Relaxed structures from a DFT study of SiI2OC(CH3)(CHC(CH3)(O)) adsorbed on Co/Si-terminated CoSi2(110)

They can include metastable forms and reference structures, such as a clean host or a free molecule. Learned potentials proposed many of the starting structures, and made any amorphous part.

A slab (C5Co40H7I2O2Si81), relaxed in rev-vdW-DF2 with the first 72 atoms held:
137
Lattice="13.1029 0 0 -4.3676 12.3535 0 0 0 25" pbc="T T F"
Co 0 0 6
Co 6.551 0 6
Si 2.184 0.772 6
Si 8.735 0.772 6
Si 0 2.316 6
Si 6.551 2.316 6
Co 2.184 3.088 6
Co 8.735 3.088 6
Si 4.368 3.861 6
Si 10.919 3.861 6
Si 2.184 5.405 6
Si 8.735 5.405 6
Co -2.184 6.177 6
Co 4.368 6.177 6
Si 0 6.949 6
Si 6.551 6.949 6
Si -2.184 8.493 6
Si 4.368 8.493 6
Co 0 9.265 6
Co 6.552 9.265 6
Si 2.184 10.037 6
Si 8.735 10.037 6
Si 0 11.581 6
Si 6.551 11.581 6
Co 3.276 0 7.891
Co 9.827 0 7.891
Si 5.46 0.772 7.891
Si 12.011 0.772 7.891
Si 3.276 2.316 7.891
Si 9.827 2.316 7.891
Co -1.092 3.088 7.891
Co 5.459 3.088 7.891
Si 1.092 3.861 7.891
Si 7.643 3.861 7.891
Si -1.092 5.405 7.891
Si 5.46 5.405 7.891
Co 1.092 6.177 7.891
Co 7.643 6.177 7.891
Si 3.276 6.949 7.891
Si 9.827 6.949 7.891
Si 1.092 8.493 7.891
Si 7.643 8.493 7.891
Co -3.276 9.265 7.891
Co 3.276 9.265 7.891
Si -1.092 10.037 7.891
Si 5.46 10.037 7.891
Si -3.276 11.581 7.891
Si 3.276 11.581 7.891
Co 0 0 9.783
Co 6.551 0 9.783
Si 2.184 0.772 9.783
Si 8.735 0.772 9.783
Si 0 2.316 9.783
Si 6.551 2.316 9.783
Co 2.184 3.088 9.783
Co 8.735 3.088 9.783
Si 4.368 3.861 9.783
Si 10.919 3.861 9.783
Si 2.184 5.405 9.783
Si 8.735 5.405 9.783
Co -2.184 6.177 9.783
Co 4.368 6.177 9.783
Si 0 6.949 9.783
Si 6.551 6.949 9.783
Si -2.184 8.493 9.783
Si 4.368 8.493 9.783
Co 0 9.265 9.783
Co 6.552 9.265 9.783
Si 2.184 10.037 9.783
Si 8.735 10.037 9.783
Si 0 11.581 9.783
Si 6.551 11.581 9.783
Co 3.28 0.016 11.618
Co 9.833 0.012 11.624
Co -1.075 3.057 11.591
Co 5.485 3.09 11.637
Co 7.617 6.178 11.6
Si -1.101 10.071 11.639
Si 12.047 0.747 11.735
Si 5.477 0.77 11.706
Si 3.291 2.327 11.686
Si 9.826 2.325 11.694
Si 1.096 3.831 11.703
Si 7.67 3.863 11.694
Si -1.151 5.359 11.749
Si 5.438 5.411 11.688
Si 3.269 6.953 11.685
Si 1.115 8.513 11.662
Si 7.605 8.465 11.675
Co 9.839 9.221 11.727
Co 3.297 9.274 11.657
Si 5.478 10.036 11.7
Si -3.262 11.624 11.683
Si 3.278 11.606 11.712
Co 1.03 6.192 11.783
Si 9.818 6.872 11.777
Si 8.645 10.133 13.321
Si 2.276 5.312 13.447
Co -0.042 9.293 13.438
Si 2.246 0.733 13.547
Si 6.604 2.364 13.543
Si 4.396 8.493 13.534
Si 2.129 10.081 13.515
Co 6.584 0.05 13.57
Si 8.786 0.812 13.581
Si 0.004 2.331 13.555
Co 2.222 3.046 13.561
Co 8.804 3.167 13.582
Si 11.055 3.652 13.581
Si 4.414 3.833 13.554
Si 8.493 5.455 13.605
Co 4.369 6.176 13.551
Si 6.557 6.942 13.568
Si -0.176 6.99 13.555
Si -2.225 8.415 13.634
Co 6.612 9.277 13.649
Si 0.018 11.606 13.565
Si 6.455 11.607 13.56
Co 10.737 5.894 13.715
Co -4.352 12.334 13.655
O -0.021 6.557 15.211
C -1.216 5.944 15.605
C -2.698 8.134 15.559
Si 7.66 9.142 15.622
C 10.66 6.636 15.67
H -0.231 4.064 16.026
O 9.038 8.302 15.957
H 9.879 6.124 16.24
I 8.527 11.771 16.225
H -0.753 8.757 16.296
H -1.999 10.037 16.342
C -0.961 4.749 16.478
C -1.816 8.963 16.488
H 11.216 4.202 16.703
H -0.532 5.118 17.426
H -2.044 8.7 17.535
I 6.291 8.603 17.632

A slab (C5Co40H7I2O2Si81), relaxed in rev-vdW-DF2 with the first 72 atoms held:
137
Lattice="13.1029 0 0 -4.3676 12.3535 0 0 0 25" pbc="T T F"
Co 0 0 6
Co 6.551 0 6
Si 2.184 0.772 6
Si 8.735 0.772 6
Si 0 2.316 6
Si 6.551 2.316 6
Co 2.184 3.088 6
Co 8.735 3.088 6
Si 4.368 3.861 6
Si 10.919 3.861 6
Si 2.184 5.405 6
Si 8.735 5.405 6
Co -2.184 6.177 6
Co 4.368 6.177 6
Si 0 6.949 6
Si 6.551 6.949 6
Si -2.184 8.493 6
Si 4.368 8.493 6
Co 0 9.265 6
Co 6.552 9.265 6
Si 2.184 10.037 6
Si 8.735 10.037 6
Si 0 11.581 6
Si 6.551 11.581 6
Co 3.276 0 7.891
Co 9.827 0 7.891
Si 5.46 0.772 7.891
Si 12.011 0.772 7.891
Si 3.276 2.316 7.891
Si 9.827 2.316 7.891
Co -1.092 3.088 7.891
Co 5.459 3.088 7.891
Si 1.092 3.861 7.891
Si 7.643 3.861 7.891
Si -1.092 5.405 7.891
Si 5.46 5.405 7.891
Co 1.092 6.177 7.891
Co 7.643 6.177 7.891
Si 3.276 6.949 7.891
Si 9.827 6.949 7.891
Si 1.092 8.493 7.891
Si 7.643 8.493 7.891
Co -3.276 9.265 7.891
Co 3.276 9.265 7.891
Si -1.092 10.037 7.891
Si 5.46 10.037 7.891
Si -3.276 11.581 7.891
Si 3.276 11.581 7.891
Co 0 0 9.783
Co 6.551 0 9.783
Si 2.184 0.772 9.783
Si 8.735 0.772 9.783
Si 0 2.316 9.783
Si 6.551 2.316 9.783
Co 2.184 3.088 9.783
Co 8.735 3.088 9.783
Si 4.368 3.861 9.783
Si 10.919 3.861 9.783
Si 2.184 5.405 9.783
Si 8.735 5.405 9.783
Co -2.184 6.177 9.783
Co 4.368 6.177 9.783
Si 0 6.949 9.783
Si 6.551 6.949 9.783
Si -2.184 8.493 9.783
Si 4.368 8.493 9.783
Co 0 9.265 9.783
Co 6.552 9.265 9.783
Si 2.184 10.037 9.783
Si 8.735 10.037 9.783
Si 0 11.581 9.783
Si 6.551 11.581 9.783
Co 9.804 0.037 11.593
Co 5.471 3.082 11.645
Co 12.008 3.051 11.614
Si 5.448 5.377 11.646
Co 1.069 6.171 11.616
Si 3.217 6.956 11.604
Co -3.242 9.237 11.605
Co -1.117 12.347 11.634
Si 12.009 0.741 11.701
Si 5.445 0.769 11.689
Si 3.262 2.312 11.7
Si 9.786 2.349 11.744
Si 1.085 3.838 11.709
Si 7.657 3.847 11.718
Si -1.092 5.391 11.684
Co 7.63 6.213 11.723
Si 9.886 6.94 11.724
Si 1.094 8.494 11.69
Si 7.668 8.556 11.733
Si -1.067 10.022 11.702
Si -3.298 11.558 11.688
Si 3.267 11.628 11.713
Co 3.333 9.272 11.794
Si 5.526 10.087 11.753
Co 4.262 6.195 13.395
Si 6.392 7.036 13.418
Si 2.117 0.708 13.541
Si 11.04 3.823 13.529
Si 4.29 3.88 13.511
Si 8.782 5.45 13.452
Si 2.096 10.149 13.467
Co 6.515 0.069 13.568
Si 8.744 0.782 13.579
Si -0.056 2.24 13.578
Si 6.545 2.381 13.557
Co 2.133 3.022 13.558
Si 2.141 5.359 13.552
Co -2.102 6.111 13.648
Si 0.063 6.941 13.567
Si -2.16 8.472 13.582
Si 4.491 8.511 13.613
Co 0.02 9.265 13.559
Si 9.001 9.951 13.608
Si -0.043 11.614 13.559
Si 6.396 11.759 13.59
Co 8.661 12.23 13.581
Co 8.776 3.164 13.684
Co 6.759 9.509 13.696
O 8.404 6.499 15.01
C 7.019 7.003 15.25
O 4.572 8.818 15.303
C 7.031 8.491 15.523
Si 10.04 6.146 15.642
C 5.865 9.312 15.591
H 6.304 5.102 16.009
H 7.883 8.86 16.103
I 9.214 3.561 16.285
C 6.327 6.163 16.301
H 5.092 11.217 16.254
H 5.291 6.516 16.417
C 5.804 10.445 16.578
H 6.792 10.903 16.726
H 6.838 6.257 17.274
H 5.451 10.043 17.544
I 10.214 7.356 17.806

A slab (C5Co40H7I2O2Si81), relaxed in rev-vdW-DF2 with the first 72 atoms held:
137
Lattice="13.1029 0 0 -4.3676 12.3535 0 0 0 25" pbc="T T F"
Co 0 0 6
Co 6.551 0 6
Si 2.184 0.772 6
Si 8.735 0.772 6
Si 0 2.316 6
Si 6.551 2.316 6
Co 2.184 3.088 6
Co 8.735 3.088 6
Si 4.368 3.861 6
Si 10.919 3.861 6
Si 2.184 5.405 6
Si 8.735 5.405 6
Co -2.184 6.177 6
Co 4.368 6.177 6
Si 0 6.949 6
Si 6.551 6.949 6
Si -2.184 8.493 6
Si 4.368 8.493 6
Co 0 9.265 6
Co 6.552 9.265 6
Si 2.184 10.037 6
Si 8.735 10.037 6
Si 0 11.581 6
Si 6.551 11.581 6
Co 3.276 0 7.891
Co 9.827 0 7.891
Si 5.46 0.772 7.891
Si 12.011 0.772 7.891
Si 3.276 2.316 7.891
Si 9.827 2.316 7.891
Co -1.092 3.088 7.891
Co 5.459 3.088 7.891
Si 1.092 3.861 7.891
Si 7.643 3.861 7.891
Si -1.092 5.405 7.891
Si 5.46 5.405 7.891
Co 1.092 6.177 7.891
Co 7.643 6.177 7.891
Si 3.276 6.949 7.891
Si 9.827 6.949 7.891
Si 1.092 8.493 7.891
Si 7.643 8.493 7.891
Co -3.276 9.265 7.891
Co 3.276 9.265 7.891
Si -1.092 10.037 7.891
Si 5.46 10.037 7.891
Si -3.276 11.581 7.891
Si 3.276 11.581 7.891
Co 0 0 9.783
Co 6.551 0 9.783
Si 2.184 0.772 9.783
Si 8.735 0.772 9.783
Si 0 2.316 9.783
Si 6.551 2.316 9.783
Co 2.184 3.088 9.783
Co 8.735 3.088 9.783
Si 4.368 3.861 9.783
Si 10.919 3.861 9.783
Si 2.184 5.405 9.783
Si 8.735 5.405 9.783
Co -2.184 6.177 9.783
Co 4.368 6.177 9.783
Si 0 6.949 9.783
Si 6.551 6.949 9.783
Si -2.184 8.493 9.783
Si 4.368 8.493 9.783
Co 0 9.265 9.783
Co 6.552 9.265 9.783
Si 2.184 10.037 9.783
Si 8.735 10.037 9.783
Si 0 11.581 9.783
Si 6.551 11.581 9.783
Si 11.975 0.799 11.627
Co 5.437 3.097 11.623
Co 12 3.116 11.592
Co 3.269 9.258 11.632
Co 5.451 12.352 11.606
Co 3.295 0 11.66
Si 5.494 0.809 11.681
Si 3.253 2.325 11.741
Si 9.812 2.323 11.717
Si 1.126 3.819 11.746
Si 7.636 3.833 11.714
Si -1.086 5.413 11.676
Si 5.438 5.405 11.703
Co 1.094 6.141 11.657
Co 7.64 6.164 11.665
Si 3.281 6.928 11.704
Si 9.819 6.94 11.681
Si 1.098 8.468 11.688
Si 7.641 8.503 11.703
Si -1.068 10.011 11.73
Si 5.455 10.041 11.661
Si -3.304 11.585 11.7
Si 3.281 11.583 11.687
Co -3.277 9.275 11.779
Si 0.123 11.583 13.428
Co 6.622 0.032 13.543
Co -0.063 0.182 13.526
Si 2.13 0.62 13.533
Si -0.106 2.436 13.532
Si 8.779 5.36 13.516
Co -2.16 6.13 13.504
Si 6.501 6.974 13.503
Si -2.105 8.418 13.545
Si 4.339 8.469 13.544
Co 6.499 9.292 13.507
Si 8.839 0.715 13.577
Si 6.485 2.352 13.581
Co 8.711 3.04 13.589
Si 4.394 3.818 13.572
Si 10.927 3.817 13.584
Si 2.157 5.377 13.56
Co 4.342 6.141 13.576
Si 0.04 6.996 13.58
Co 0.11 9.346 13.646
Si 2.297 10.054 13.578
Si 6.547 11.61 13.554
Co 2.171 2.986 13.713
Si 8.695 10.206 13.657
O -1.156 11.847 14.641
C -0.92 10.357 15.109
C -2.139 9.449 15.202
C 9.544 9.96 15.469
Si 0.176 0.217 15.693
H 8.789 7.931 15.732
H -1.864 8.726 15.994
C 8.759 8.904 16.247
I 1.988 2.286 16.265
O -3.549 11.154 16.288
H 0.699 11.194 16.299
H 7.705 9.203 16.359
C -0.172 10.532 16.415
H 0.188 9.554 16.768
H -0.85 10.96 17.174
H 9.2 8.789 17.251
I 11.537 0.848 17.367

A slab (C5Co40H7I2O2Si81), relaxed in rev-vdW-DF2 with the first 72 atoms held:
137
Lattice="13.1029 0 0 -4.3676 12.3535 0 0 0 25" pbc="T T F"
Co 0 0 6
Co 6.551 0 6
Si 2.184 0.772 6
Si 8.735 0.772 6
Si 0 2.316 6
Si 6.551 2.316 6
Co 2.184 3.088 6
Co 8.735 3.088 6
Si 4.368 3.861 6
Si 10.919 3.861 6
Si 2.184 5.405 6
Si 8.735 5.405 6
Co -2.184 6.177 6
Co 4.368 6.177 6
Si 0 6.949 6
Si 6.551 6.949 6
Si -2.184 8.493 6
Si 4.368 8.493 6
Co 0 9.265 6
Co 6.552 9.265 6
Si 2.184 10.037 6
Si 8.735 10.037 6
Si 0 11.581 6
Si 6.551 11.581 6
Co 3.276 0 7.891
Co 9.827 0 7.891
Si 5.46 0.772 7.891
Si 12.011 0.772 7.891
Si 3.276 2.316 7.891
Si 9.827 2.316 7.891
Co -1.092 3.088 7.891
Co 5.459 3.088 7.891
Si 1.092 3.861 7.891
Si 7.643 3.861 7.891
Si -1.092 5.405 7.891
Si 5.46 5.405 7.891
Co 1.092 6.177 7.891
Co 7.643 6.177 7.891
Si 3.276 6.949 7.891
Si 9.827 6.949 7.891
Si 1.092 8.493 7.891
Si 7.643 8.493 7.891
Co -3.276 9.265 7.891
Co 3.276 9.265 7.891
Si -1.092 10.037 7.891
Si 5.46 10.037 7.891
Si -3.276 11.581 7.891
Si 3.276 11.581 7.891
Co 0 0 9.783
Co 6.551 0 9.783
Si 2.184 0.772 9.783
Si 8.735 0.772 9.783
Si 0 2.316 9.783
Si 6.551 2.316 9.783
Co 2.184 3.088 9.783
Co 8.735 3.088 9.783
Si 4.368 3.861 9.783
Si 10.919 3.861 9.783
Si 2.184 5.405 9.783
Si 8.735 5.405 9.783
Co -2.184 6.177 9.783
Co 4.368 6.177 9.783
Si 0 6.949 9.783
Si 6.551 6.949 9.783
Si -2.184 8.493 9.783
Si 4.368 8.493 9.783
Co 0 9.265 9.783
Co 6.552 9.265 9.783
Si 2.184 10.037 9.783
Si 8.735 10.037 9.783
Si 0 11.581 9.783
Si 6.551 11.581 9.783
Co 3.284 0.004 11.613
Si 12.004 0.734 11.646
Co 5.421 3.076 11.631
Co 7.649 6.174 11.607
Co -3.257 9.258 11.626
Co 3.281 9.283 11.634
Co 9.825 0.002 11.744
Si 5.467 0.763 11.71
Si 3.228 2.329 11.74
Si 9.789 2.331 11.704
Co 12.004 3.096 11.703
Si 1.119 3.881 11.712
Si 7.612 3.851 11.679
Si -1.103 5.438 11.716
Si 5.475 5.389 11.651
Si 3.307 6.97 11.689
Si 9.818 6.96 11.659
Si 1.091 8.515 11.722
Si 7.65 8.5 11.684
Si -1.082 10.037 11.7
Si 5.472 10.016 11.69
Si -3.261 11.572 11.668
Si 3.245 11.587 11.708
Co 1.1 6.19 11.759
Si 0.064 2.173 13.321
Si 8.628 0.826 13.488
Si 10.772 3.933 13.455
Si 2.362 5.384 13.493
Co 4.5 6.181 13.491
Co 10.804 6.225 13.515
Si 4.391 8.501 13.527
Si 2.213 10.018 13.549
Si 6.662 11.521 13.492
Si 2.272 0.721 13.577
Si 6.438 2.341 13.594
Co 8.637 3.105 13.564
Si 4.373 3.843 13.573
Si 8.644 5.426 13.579
Si 6.642 6.947 13.553
Si -0.076 6.986 13.589
Si -2.194 8.538 13.612
Co -0.011 9.342 13.56
Co 6.588 9.257 13.562
Si 8.802 9.989 13.568
Si -0.068 11.649 13.587
Co -4.307 12.334 13.578
Co 2.146 12.346 13.599
Co 2.101 3.018 13.711
O 0.384 6.398 15.109
H -0.032 4.061 15.155
C 1.537 5.542 15.232
C 1.059 4.088 15.288
Si 0.063 0.487 15.741
C 1.566 2.917 15.9
H 2.594 7.108 16.244
O 0.584 2.007 16.253
H 3.615 3.431 16.408
C 2.374 6.041 16.395
I 10.696 0.608 16.518
H 3.33 5.506 16.475
H 3.184 1.724 16.654
C 2.813 2.756 16.724
H 1.819 5.924 17.34
I -3.257 11.236 17.358
H 2.564 2.951 17.782
